Sr2Ag2In (P4/mbm), (100) surface, 8.1 Å film by PBEsol (remark: doubtful: this method may have relaxed the cell to another structure than the given one) -> surface energy 0.69 J m⁻²
Pd2 Se3, neutral V(Pd) defect in a sheet, Pd-rich environment, 20 atoms per supercell by LDA (remark: doubtful: it includes the strain energy of another functional's geometry) -> defect formation energy 1.86 eV
Cu2 La3 Sn2 (Immm) by HSE06 (remark: doubtful: it includes the strain energy of another functional's geometry) -> ΔHf -0.64 eV atom⁻¹
Ge1 Sr4 Zn3 (Pmm2), neutral V(Zn) defect (site 1 of 3), 32-atom supercell by vdW-DF -> density of states N(E) averaged over approximately EF ± 0.4 eV 0.726 states/eV per atom
SrCa8Pd6 (R-3), neutral Sr interstitial, 30-atom cell by BEEF-vdW -> density of states N(E) averaged over approximately EF ± 0.4 eV 0.459 states/eV per atom
Ba2PdPH (P21/m), (010) surface, 8.8 Å film by N12-SX -> ionization energy 2.66 eV
ordered Cs0.5Na2.5Bi (P3m1), (11-20) facet, 5.4 Å thick by r²SCAN -> ionization energy 2.45 eV
Rb2LiInF6 (Fm-3m), Tl substituting for Rb, 1 in 8 by LDA (remark: doubtful: it includes the strain energy of another functional's geometry) -> substitutional energy 2.55 eV
Al1 Ti2 (Pnma), (0 0 1) facet, 12.6 Å thick by HSEsol -> density of states N(E) averaged over approximately EF ± 0.2 eV 0.552 states/eV per atom
In2 Pt9 W1 (P4/mmm), neutral Pt(In) defect, 24-atom supercell by PBEsol -> density of states N(E) averaged over approximately EF ± 0.4 eV 0.700 states/eV per atom
Cr7 V1 (I4/mmm) by PBEsol -> ΔHf -0.04 eV atom⁻¹
Ca1 Ge1 Ir2 Si1 (I4mm), (1 0 0) facet, 6.2 Å thick by r²SCAN -> surface energy 1.80 J m⁻²
F6 Fr1 Rh1 (R-3), (11-20) facet, 8.0 Å thick by PBEsol -> surface energy 0.07 J m⁻²
Cu2 Pt9 Ti1 (P4/mmm), neutral V(Pt) defect (site 4 of 4), 48-atom supercell, referenced to the pure elements by MS-B86bl (remark: doubtful: it includes the strain energy of another functional's geometry) -> defect formation energy 2.04 eV
Ba2 Ir1 Ni1 Zn6 (R-3m) by r²SCAN+rVV10 -> atomic volume 21.1 Å^3/atom
SrScP (P4/nmm) by r²SCAN -> atomic volume 28.6 Å^3/atom